Relaxed structures from a DFT study of interstitial C at the 90° Shockley partial in Ge (Fd-3m)

They can include metastable forms and reference structures, such as a clean host or a free molecule. Learned potentials proposed many of the starting structures, and made any amorphous part.

The defect in the dipole's cell (CGe576), relaxed in r2SCAN:
577
Lattice="19.6782 -19.7375 0.0104 21.9969 19.7375 -0.0297 0 0 16.0607" pbc="T T T"
Ge 20.501 -16.859 0.026
Ge 22.782 -16.029 0.019
Ge 22.686 -13.575 0.011
Ge 15.741 -13.55 0.02
Ge 18.058 -12.732 0.018
Ge 24.963 -12.721 0.003
Ge 11.009 -10.29 0.02
Ge 18.021 -10.265 0.01
Ge 20.342 -9.453 0.004
Ge 20.365 -6.991 0.002
Ge 29.518 -6.36 -0.006
Ge 15.731 -6.153 0.001
Ge 8.609 -6.144 0.013
Ge 8.523 -3.668 0.002
Ge 15.832 -3.684 -0.001
Ge 36.26 -3.727 0.029
Ge 3.818 -2.88 0.028
Ge 18.205 -2.875 -0.004
Ge 18.526 -0.423 0.004
Ge 1.123 0.414 0.05
Ge 7.675 2.914 -0.004
Ge 21.161 2.872 -0.005
Ge 35.522 2.874 0.018
Ge 14.363 3.018 0.011
Ge 23.511 3.698 -0.006
Ge 37.834 3.719 0.002
Ge 16.665 3.768 -0.004
Ge 30.676 6.029 0.024
Ge 16.722 6.204 -0.003
Ge 23.617 6.161 -0.004
Ge 33.01 6.942 0
Ge 19.027 7.013 -0.007
Ge 25.962 6.967 0.002
Ge 25.985 9.437 -0.001
Ge 19.041 9.463 -0.002
Ge 14.448 10.265 0.009
Ge 21.346 10.286 -0.007
Ge 28.32 10.252 0.011
Ge 14.408 12.702 0.032
Ge 21.304 12.744 -0.004
Ge 28.288 12.733 -0.001
Ge 16.682 13.558 0.007
Ge 23.611 13.563 -0.006
Ge 23.51 16.024 -0.002
Ge 18.851 16.857 0.012
Ge 3.489 -0.417 0.092
Ge 38.192 -0.421 0.055
Ge 7.949 0.446 0.077
Ge 35.819 0.403 0.075
Ge 30.675 3.496 0.056
Ge 13.926 0.642 0.271
Ge 11.608 0.648 1.305
C 30.691 -0.299 1.43
Ge 11.047 3 1.839
Ge 12.196 -6.079 1.945
Ge 12.231 -3.574 1.876
Ge 28.84 -0.614 1.855
Ge 8.717 7.059 1.933
Ge 17.048 -16.838 2.038
Ge 19.343 -16.011 2.034
Ge 19.235 -13.555 2.024
Ge 26.124 -13.534 1.997
Ge 14.554 -12.732 2.03
Ge 21.536 -12.738 2.017
Ge 14.527 -10.253 2.016
Ge 21.493 -10.283 2.011
Ge 28.372 -10.258 1.973
Ge 23.793 -9.461 2.007
Ge 30.692 -9.516 1.998
Ge 9.841 -9.433 2.03
Ge 16.859 -9.436 2.022
Ge 30.672 -7.101 2.002
Ge 16.882 -6.963 2.022
Ge 23.807 -7.015 2.002
Ge 9.842 -6.924 2.016
Ge 19.225 -6.159 2.014
Ge 26.112 -6.221 1.986
Ge 32.922 -6.197 2.038
Ge 26.176 -3.779 1.98
Ge 5.026 -3.691 2.04
Ge 19.326 -3.695 2.016
Ge 28.482 -3.045 1.975
Ge 21.672 -2.873 2.002
Ge 35.107 -2.875 2.035
Ge 7.349 -2.828 2.047
Ge 14.677 -2.814 1.985
Ge 21.951 -0.417 2.002
Ge 17.494 0.426 2.033
Ge 24.312 0.409 1.959
Ge 39.361 0.435 2.011
Ge 4.264 2.883 2.02
Ge 17.724 2.883 2.008
Ge 24.666 2.858 1.992
Ge 27.069 3.633 1.987
Ge 20.047 3.709 2.004
Ge 34.305 3.683 2.032
Ge 6.51 3.762 1.982
Ge 13.277 3.896 1.992
Ge 27.141 6.117 1.996
Ge 20.148 6.167 2
Ge 34.224 6.156 2.012
Ge 13.301 6.301 2.002
Ge 29.508 6.901 2.03
Ge 15.609 7.04 2.003
Ge 22.47 6.995 2
Ge 29.516 9.413 2.012
Ge 15.604 9.47 2.009
Ge 22.498 9.458 2.001
Ge 17.895 10.293 2.002
Ge 24.821 10.277 2.002
Ge 17.847 12.741 2.004
Ge 24.79 12.745 2.004
Ge 20.137 13.565 2.003
Ge 27.111 13.577 2.005
Ge 20.029 16.017 2.003
Ge 22.314 16.849 2.002
Ge 22.007 19.312 2.013
Ge 32.859 -3.74 2.064
Ge 15.179 -0.384 2.081
Ge 34.561 -0.448 2.062
Ge 4.664 0.431 2.098
Ge 31.966 2.814 2.108
Ge 7.079 -0.358 2.202
Ge 32.076 0.369 2.571
Ge 11.743 -0.356 3.611
Ge 11.127 -2.763 3.912
Ge 25.44 -0.437 3.94
Ge 27.803 0.34 3.877
Ge 35.885 0.42 3.944
Ge 9.89 3.849 3.861
Ge 9.875 6.272 3.917
Ge 20.514 -16.849 4.042
Ge 22.793 -16.012 4.037
Ge 22.692 -13.561 4.026
Ge 15.754 -13.549 4.036
Ge 18.069 -12.729 4.033
Ge 24.979 -12.734 4.016
Ge 11.011 -10.286 4.038
Ge 18.031 -10.266 4.026
Ge 24.936 -10.291 4.01
Ge 20.35 -9.451 4.02
Ge 27.229 -9.475 3.99
Ge 13.341 -9.414 4.016
Ge 20.377 -6.99 4.016
Ge 27.226 -7.048 3.998
Ge 13.35 -6.912 3.99
Ge 29.536 -6.315 4.001
Ge 22.696 -6.165 4.01
Ge 8.679 -6.054 4.034
Ge 15.714 -6.123 4.028
Ge 29.543 -3.91 3.995
Ge 22.801 -3.706 4.004
Ge 36.282 -3.729 4.021
Ge 15.786 -3.643 4.034
Ge 8.665 -3.532 4.027
Ge 3.79 -2.889 4.037
Ge 18.18 -2.86 4.025
Ge 25.126 -2.89 3.987
Ge 3.467 -0.424 4.046
Ge 38.242 -0.414 3.996
Ge 1.138 0.425 4.028
Ge 20.859 0.422 4.035
Ge 28.235 2.786 3.997
Ge 14.299 2.908 3.976
Ge 21.17 2.875 4.009
Ge 35.548 2.881 4.027
Ge 7.623 3.012 4.016
Ge 16.612 3.713 4.01
Ge 23.522 3.701 3.997
Ge 37.854 3.725 4.02
Ge 16.701 6.167 4.007
Ge 23.627 6.168 4.002
Ge 33.016 6.949 4.024
Ge 19.01 6.99 4.006
Ge 25.975 6.975 3.997
Ge 12.165 7.062 4.009
Ge 19.032 9.444 4.003
Ge 12.154 9.479 4.014
Ge 26.004 9.456 4.003
Ge 14.452 10.279 4.007
Ge 21.337 10.273 4.009
Ge 28.344 10.289 4.008
Ge 14.417 12.714 4.014
Ge 21.296 12.731 4.008
Ge 28.336 12.788 4.005
Ge 16.694 13.559 4.008
Ge 23.6 13.553 4.009
Ge 23.492 16.011 4.007
Ge 18.87 16.859 4.005
Ge 31.761 -2.979 4.143
Ge 18.493 -0.407 4.086
Ge 14.04 0.446 4.062
Ge 30.691 3.536 4.103
Ge 30.675 6.056 4.063
Ge 8.048 0.624 4.305
Ge 31.322 -0.625 4.776
Ge 10.358 0.637 5.346
Ge 28.967 -0.629 5.762
Ge 10.925 2.978 5.869
Ge 19.237 -13.557 6.044
Ge 26.125 -13.515 6.037
Ge 14.566 -12.724 6.04
Ge 21.539 -12.736 6.037
Ge 21.498 -10.279 6.03
Ge 28.385 -10.264 5.992
Ge 14.532 -10.248 6.021
Ge 23.801 -9.454 6.018
Ge 30.684 -9.466 6.024
Ge 9.838 -9.433 6.043
Ge 16.865 -9.436 6.03
Ge 16.891 -6.969 6.023
Ge 23.819 -7.005 6.017
Ge 30.678 -7.045 6.028
Ge 9.84 -6.93 6.04
Ge 19.233 -6.161 6.022
Ge 26.125 -6.199 6.005
Ge 12.189 -6.083 6.014
Ge 26.189 -3.758 6.002
Ge 5.007 -3.713 6.033
Ge 19.342 -3.699 6.018
Ge 12.216 -3.582 5.988
Ge 28.498 -3.012 5.986
Ge 21.69 -2.87 6.011
Ge 35.167 -2.9 6.034
Ge 7.309 -2.824 6.023
Ge 22.013 -0.419 6.009
Ge 34.97 -0.423 6.015
Ge 24.362 0.413 5.967
Ge 39.383 0.426 6.003
Ge 4.271 2.897 6.035
Ge 17.713 2.876 6.021
Ge 24.666 2.867 5.999
Ge 13.237 3.738 5.993
Ge 20.045 3.702 6.015
Ge 27.051 3.662 5.987
Ge 6.522 3.788 6.044
Ge 27.128 6.138 6.006
Ge 13.272 6.182 5.998
Ge 20.147 6.165 6.014
Ge 34.244 6.161 6.029
Ge 8.734 7.041 5.951
Ge 15.573 7.001 6.008
Ge 22.474 6.983 6.012
Ge 29.481 6.954 6.031
Ge 15.587 9.445 6.01
Ge 22.498 9.447 6.014
Ge 29.503 9.446 6.021
Ge 17.888 10.264 6.007
Ge 24.822 10.26 6.014
Ge 17.852 12.71 6.002
Ge 24.784 12.729 6.013
Ge 20.137 13.561 6.013
Ge 27.102 13.558 6.012
Ge 20.039 16.018 6.011
Ge 22.325 16.852 6.016
Ge 22.054 19.323 6.018
Ge 17.044 -16.847 6.06
Ge 19.341 -16.017 6.054
Ge 32.974 -6.258 6.055
Ge 32.948 -3.836 6.082
Ge 14.631 -2.811 6.067
Ge 6.798 -0.386 6.133
Ge 4.495 0.429 6.078
Ge 17.327 0.432 6.097
Ge 32.026 2.793 6.136
Ge 34.337 3.688 6.051
Ge 14.899 -0.345 6.203
Ge 32.698 0.391 6.462
Ge 10.221 -0.391 7.626
Ge 27.923 0.347 7.849
Ge 10.843 -2.801 7.92
Ge 25.513 -0.433 7.941
Ge 9.891 3.836 7.91
Ge 22.701 -13.558 8.044
Ge 24.979 -12.695 8.036
Ge 18.025 -10.262 8.043
Ge 24.949 -10.252 8.029
Ge 13.346 -9.444 8.029
Ge 20.347 -9.445 8.037
Ge 27.25 -9.436 7.999
Ge 13.376 -6.957 8.004
Ge 20.374 -6.983 8.034
Ge 27.268 -6.995 8.012
Ge 15.731 -6.152 8.032
Ge 22.698 -6.161 8.025
Ge 29.576 -6.198 8.03
Ge 8.605 -6.141 8.044
Ge 29.614 -3.751 8.033
Ge 36.319 -3.789 8.012
Ge 8.518 -3.666 8.034
Ge 15.834 -3.683 8.031
Ge 22.804 -3.699 8.023
Ge 18.209 -2.872 8.026
Ge 25.136 -2.877 8.009
Ge 18.549 -0.421 8.034
Ge 38.355 -0.429 8.035
Ge 20.899 0.418 8.013
Ge 36.054 0.385 8.019
Ge 28.222 2.81 7.98
Ge 7.673 2.913 8.027
Ge 21.172 2.873 8.022
Ge 14.364 3.015 8.04
Ge 30.632 3.602 8.041
Ge 23.526 3.691 8.016
Ge 37.842 3.718 8.045
Ge 16.665 3.771 8.022
Ge 30.657 6.1 8.03
Ge 16.723 6.208 8.017
Ge 23.621 6.156 8.022
Ge 9.867 6.257 7.96
Ge 33.005 6.948 8.027
Ge 12.166 7.03 7.998
Ge 19.028 7.015 8.02
Ge 25.967 6.954 8.025
Ge 12.159 9.45 8.001
Ge 25.986 9.431 8.026
Ge 19.042 9.465 8.021
Ge 14.459 10.246 8.027
Ge 21.349 10.284 8.021
Ge 28.316 10.256 8.033
Ge 14.434 12.674 8.046
Ge 21.306 12.741 8.022
Ge 28.283 12.736 8.026
Ge 16.715 13.513 8.011
Ge 23.613 13.561 8.023
Ge 23.51 16.021 8.026
Ge 18.891 16.839 8.025
Ge 20.516 -16.852 8.063
Ge 22.794 -16.016 8.053
Ge 15.745 -13.554 8.053
Ge 18.062 -12.729 8.051
Ge 11.009 -10.285 8.052
Ge 31.925 -2.988 8.13
Ge 3.818 -2.883 8.058
Ge 3.499 -0.417 8.129
Ge 1.142 0.418 8.092
Ge 7.94 0.445 8.11
Ge 35.543 2.828 8.059
Ge 13.923 0.64 8.3
Ge 32.523 -0.656 8.676
Ge 11.605 0.647 9.333
Ge 34.782 -0.635 9.83
Ge 12.23 -3.573 9.906
Ge 11.047 2.998 9.868
Ge 26.125 -13.534 10.028
Ge 21.542 -12.73 10.048
Ge 14.503 -10.29 10.045
Ge 21.504 -10.273 10.04
Ge 28.374 -10.258 10.002
Ge 30.688 -9.509 10.016
Ge 23.806 -9.44 10.037
Ge 30.678 -7.092 10.017
Ge 23.831 -6.988 10.032
Ge 9.84 -6.921 10.046
Ge 19.219 -6.165 10.043
Ge 26.14 -6.171 10.019
Ge 12.194 -6.077 9.975
Ge 19.326 -3.697 10.044
Ge 26.232 -3.717 10.019
Ge 35.219 -3.027 10.043
Ge 21.677 -2.872 10.029
Ge 28.545 -2.916 10.046
Ge 14.676 -2.812 10.014
Ge 22 -0.419 10.028
Ge 28.775 -0.45 9.987
Ge 24.393 0.401 9.988
Ge 17.728 2.888 10.034
Ge 24.675 2.857 10.022
Ge 34.182 3.54 10.04
Ge 27.07 3.625 10.024
Ge 20.053 3.712 10.031
Ge 6.511 3.762 10.014
Ge 13.278 3.892 10.019
Ge 27.14 6.115 10.031
Ge 34.166 6.062 10.031
Ge 20.149 6.172 10.031
Ge 13.305 6.295 10.027
Ge 15.614 7.03 10.029
Ge 22.474 6.992 10.03
Ge 8.716 7.059 9.961
Ge 29.507 9.43 10.041
Ge 15.614 9.454 10.032
Ge 22.497 9.456 10.033
Ge 17.902 10.285 10.033
Ge 24.822 10.271 10.033
Ge 17.858 12.729 10.036
Ge 24.786 12.741 10.037
Ge 20.146 13.557 10.034
Ge 27.109 13.572 10.039
Ge 20.04 16.008 10.035
Ge 22.32 16.846 10.035
Ge 17.055 -16.849 10.072
Ge 19.347 -16.011 10.068
Ge 19.24 -13.554 10.056
Ge 14.51 -12.786 10.056
Ge 16.842 -9.457 10.051
Ge 9.837 -9.429 10.059
Ge 16.874 -6.977 10.051
Ge 32.97 -6.316 10.087
Ge 32.967 -3.903 10.112
Ge 5.021 -3.694 10.074
Ge 7.344 -2.829 10.08
Ge 15.182 -0.383 10.106
Ge 4.656 0.429 10.142
Ge 17.498 0.43 10.055
Ge 39.379 0.425 10.061
Ge 31.715 2.788 10.108
Ge 4.266 2.882 10.054
Ge 29.495 6.929 10.057
Ge 22.02 19.31 10.059
Ge 7.073 -0.36 10.239
Ge 31.065 0.389 10.257
Ge 11.745 -0.356 11.638
Ge 11.126 -2.763 11.941
Ge 35.763 0.354 11.933
Ge 9.89 3.844 11.889
Ge 9.875 6.265 11.943
Ge 24.978 -12.735 12.044
Ge 24.936 -10.291 12.039
Ge 20.342 -9.46 12.047
Ge 27.228 -9.474 12.016
Ge 13.335 -9.42 12.042
Ge 20.372 -6.997 12.043
Ge 27.228 -7.045 12.024
Ge 13.349 -6.917 12.017
Ge 29.538 -6.315 12.016
Ge 22.691 -6.168 12.037
Ge 29.566 -3.908 12.026
Ge 22.794 -3.709 12.032
Ge 25.115 -2.887 12.021
Ge 25.425 -0.436 12.047
Ge 38.17 -0.432 12.004
Ge 20.866 0.42 12.049
Ge 35.489 2.83 12.029
Ge 14.301 2.908 12.005
Ge 21.174 2.875 12.038
Ge 7.624 3.008 12.046
Ge 16.614 3.715 12.04
Ge 23.529 3.696 12.032
Ge 37.811 3.69 12.033
Ge 16.702 6.169 12.041
Ge 23.629 6.164 12.035
Ge 33.004 6.937 12.045
Ge 19.01 6.993 12.04
Ge 25.978 6.969 12.037
Ge 12.164 7.053 12.03
Ge 19.029 9.449 12.044
Ge 12.155 9.467 12.029
Ge 26.004 9.451 12.038
Ge 14.467 10.224 12.046
Ge 21.336 10.273 12.044
Ge 28.344 10.283 12.049
Ge 21.292 12.733 12.048
Ge 28.335 12.784 12.042
Ge 23.597 13.551 12.044
Ge 23.485 16.01 12.046
Ge 18.885 16.851 12.043
Ge 20.513 -16.853 12.076
Ge 22.792 -16.015 12.069
Ge 15.73 -13.578 12.058
Ge 22.69 -13.564 12.056
Ge 18.05 -12.748 12.058
Ge 11.008 -10.293 12.06
Ge 18.021 -10.281 12.053
Ge 8.677 -6.055 12.065
Ge 15.711 -6.126 12.055
Ge 36.317 -3.771 12.085
Ge 15.785 -3.644 12.06
Ge 8.663 -3.534 12.058
Ge 31.811 -3.027 12.095
Ge 3.785 -2.892 12.074
Ge 18.179 -2.859 12.051
Ge 3.452 -0.428 12.094
Ge 18.496 -0.405 12.104
Ge 27.787 0.343 12.083
Ge 1.115 0.418 12.088
Ge 14.042 0.447 12.088
Ge 28.192 2.8 12.078
Ge 30.609 3.602 12.143
Ge 30.651 6.096 12.095
Ge 14.447 12.639 12.065
Ge 16.708 13.524 12.055
Ge 8.051 0.62 12.336
Ge 31.344 -0.638 12.441
Ge 10.362 0.636 13.375
Ge 10.927 2.978 13.899
Ge 14.528 -10.253 14.047
Ge 28.377 -10.281 14.015
Ge 23.79 -9.468 14.045
Ge 30.681 -9.498 14.04
Ge 30.667 -7.086 14.037
Ge 23.805 -7.018 14.044
Ge 19.228 -6.166 14.049
Ge 26.108 -6.214 14.03
Ge 12.189 -6.086 14.042
Ge 26.164 -3.773 14.028
Ge 19.333 -3.704 14.045
Ge 12.217 -3.583 14.016
Ge 28.476 -3.073 14.024
Ge 21.677 -2.876 14.039
Ge 29.135 -0.722 13.976
Ge 21.967 -0.423 14.045
Ge 24.293 0.416 14.024
Ge 13.238 3.739 14.023
Ge 20.044 3.701 14.044
Ge 13.271 6.184 14.028
Ge 20.146 6.164 14.046
Ge 8.731 7.028 13.976
Ge 22.473 6.984 14.044
Ge 22.497 9.447 14.047
Ge 24.821 10.261 14.047
Ge 24.783 12.729 14.046
Ge 27.103 13.556 14.047
Ge 17.014 -16.858 14.079
Ge 19.319 -16.031 14.077
Ge 19.222 -13.57 14.07
Ge 26.121 -13.523 14.065
Ge 14.558 -12.73 14.064
Ge 21.527 -12.748 14.064
Ge 21.487 -10.29 14.057
Ge 9.838 -9.44 14.071
Ge 16.861 -9.442 14.057
Ge 16.887 -6.973 14.051
Ge 9.841 -6.935 14.068
Ge 32.966 -6.308 14.066
Ge 32.926 -3.895 14.062
Ge 5.008 -3.715 14.067
Ge 35.131 -2.929 14.068
Ge 7.31 -2.826 14.055
Ge 14.631 -2.811 14.095
Ge 34.88 -0.465 14.06
Ge 4.499 0.427 14.111
Ge 17.325 0.433 14.12
Ge 39.261 0.406 14.058
Ge 31.99 2.822 14.102
Ge 4.27 2.893 14.065
Ge 17.711 2.877 14.052
Ge 24.653 2.865 14.05
Ge 27.039 3.666 14.068
Ge 34.313 3.689 14.06
Ge 6.521 3.782 14.073
Ge 27.126 6.14 14.058
Ge 34.235 6.16 14.051
Ge 29.485 6.937 14.095
Ge 15.575 6.993 14.05
Ge 15.588 9.434 14.065
Ge 29.505 9.434 14.067
Ge 17.884 10.269 14.056
Ge 17.843 12.719 14.067
Ge 20.129 13.567 14.056
Ge 20.026 16.026 14.064
Ge 22.314 16.853 14.059
Ge 21.979 19.316 14.064
Ge 6.801 -0.388 14.166
Ge 14.898 -0.344 14.229
Ge 32.615 0.423 14.192
Ge 31.154 -0.773 15.713
Ge 10.228 -0.391 15.655
Ge 10.847 -2.803 15.949
Ge 27.791 0.29 15.899
Ge 9.893 3.837 15.94
Ge 27.218 -9.493 16.024
Ge 27.208 -7.071 16.034
Ge 13.376 -6.958 16.032
Ge 29.506 -3.964 16.037
Ge 31.752 -3.118 16.027
Ge 25.102 -2.896 16.037
Ge 25.411 -0.445 15.998
Ge 20.862 0.419 16.046
Ge 28.22 2.75 16.038
Ge 9.866 6.258 15.99
Ge 12.165 7.031 16.03
Ge 12.154 9.451 16.033
Ge 24.921 -10.288 16.057
Ge 13.348 -9.445 16.058
Ge 22.686 -6.174 16.054
Ge 22.782 -3.714 16.052
